Computed values

Formula, Space group, System, Theory, Remark, Result
ordered In0.625Al0.375As0.25Sb0.75, Pm, "point defect Te_Sb (site 1 of 6), 1 of 12 replaced", optB88-vdW, doubtful: it includes the strain energy of another functional's geometry, ΔE_sub -0.1 eV
MoRh4Pt4, I4/mmm, "(100) surface, 8.2 Å film", HSE06, doubtful: it includes the strain energy of another functional's geometry, surface energy per unit area 2.6 J/m2
Mg2LaSi2, P4/mmm, "neutral Si-on-Mg antisite, 40-atom cell, from the pure elements", MACE-MPA-0 (machine-learned potential), -, energy of formation 0.8 eV
Sc3Rh2Ag, P4/mmm, "(110)-oriented surface, 6.8 Å thick film", PET-OMat-S (machine-learned potential), -, surface energy per unit area 1.3 J/m2
Hf2CS, R3m, -, r2SCAN+D3(BJ)-ATM, -, density of states within about 0.4 eV of the Fermi energy 0.139 states/eV per atom
BaAuGe, P6_3/mmc, "point defect Zn_Au, 1 of 8 replaced", r2SCAN+SOC, doubtful: it includes the strain energy of another functional's geometry, ΔE_sub 0.4 eV
SrSeO4, I4_1/a, "(001)-oriented surface, 6.1 Å thick film", HSE06, -, average nearest-neighbor distance ⟨dNN⟩ 1.793 angstrom; slab thickness between the outermost nuclei 4.880 angstrom; shortest interatomic distance 1.634 angstrom
HfTeSe4, -, "Cl substituting for Se (next to 2 Hf and 1 Te) in a sheet, 1 in 24", PBEsol, doubtful, ΔE_sub -0.3 eV
KHBrI, Pm, -, DD-RSH-CAM+SOC, -, calculated largest energy gap near the Fermi level 6.481 eV; calculated HOMO-LUMO gap 6.481 eV
La3Cu, P4/mmm, "(110)-oriented surface, 10.3 Å thick film", SevenNet-l3i5 (machine-learned potential), -, surface energy per unit area 0.4 J/m2
Mo2RhNi, P4/mmm, -, r2SCAN, -, mean atomic volume 14 Å^3/atom
Mg3BN3, P4/mmm, "In substituting for B, 1 in 8", r2SCAN, -, ΔE_sub 5.3 eV
post-titanite CaGe2O5, -, "point defect C_O (site 3 of 4), 1 of 20 replaced", revPBE0, -, calculated largest energy gap near the Fermi level 2.831 eV; calculated HOMO-LUMO gap 2.831 eV
ZnCr2SnO6, R3, "point defect N_O (site 2 of 2), 1 of 24 replaced", r2SCAN, -, total spin magnetic moment of the cell 23 μB; largest on-site spin moment 2.590 μB
LaScSe2, R-3m, -, PBEsol, -, mean atomic volume 23 Å^3/atom
Ba2Se3, P-1, -, TASK, -, calculated smallest valence-to-conduction band gap at the same k-point 2.177 eV